DFT results

## Pb$_{2}$Si$_{4}$CGe$_{5}$ (space group P3m1), at 4.5 GPa
LDA results
calculated band gap E$_{g}$: 0.00 eV

## ordered Ga$_{0.5}$Al$_{0.5}$N (space group P3m1), P3m1 order with 33% unlike pairs
PBEsol+D3 results
remark: doubtful: it includes the strain energy of another functional's geometry
configurational energy relative to the ordered P3m1 structure containing 17% unlike pairs: 0.387 meV/atom

## Al$_{2}$NiRu (space group P4mm), +1.5% uniaxial strain along [001]
PBE results
a-axis lattice constant: 2.986 angstrom
cell length c: 17.46 angstrom
crystal density: 6.837 g/cm³
avg. NN distance r$_{NN}$: 2.548 angstrom
minimum first-shell distance around Ru: 2.544 angstrom
longest center-to-vertex distance in the Ru coordination polyhedron: 3.094 angstrom

## Au7Cu3 (space group C2), +1.5% biaxial strain in the (100) plane
PBE results
remark: doubtful: the k-mesh, or the interpolation on it, may be too coarse
DOS within ~0.2 eV of E$_{F}$: 0.338 states/eV per atom

## Ge$_{3}$C$_{5}$ (space group P$\bar{4}$3m)
GFN1-xTB (tight binding) results
Hill-averaged shear modulus G$_{H}$: 142.4 GPa
Hill-averaged Young's modulus: 350.0 GPa
elastic stiffness constant C$_{11}$: 367.5 GPa
elastic stiffness constant C$_{12}$: 138.8 GPa
elastic stiffness constant C$_{44}$: 164.9 GPa
isotropic Poisson ratio (VRH): 0.229

## ordered Sn$_{0.5}$GeSi$_{1.5}$N$_{4}$ (space group C2/m)
PET-OMat-S (machine-learned potential) results
bulk modulus: 230 GPa

## WMoSTe3 (space group P3m1)
rev-vdW-DF2 results
lowest zone-centre optic mode frequency (negative when imaginary): 23.25 cm^-1

## Sb$_{2}$AlP$_{2}$As (space group Cm)
PBE+D3(BJ) results
enthalpy of formation: 0.06 eV per atom